PBEsol + Landauer transport run on Mn at the Σ7 (111) twist grain boundary in fcc Cu, sitting substitutionally on Cu positions, solute excess counted as 2.58 solute atoms per nm² (remark: the same calculation in r2SCAN missed its lab check on pure metals' clean boundaries; the solute changed the boundary's structure; the functionals differ widely on the added resistance; what a magnetic solute adds depends strongly on the functional; may not be converged) finished: specific resistance added to the clean boundary's = 0.099 fΩ m², specific resistance = 0.205 fΩ m², mean electron reflection probability = 18.6 %, Landauer conductance per area = 0.9072 ×10¹⁵ S/m²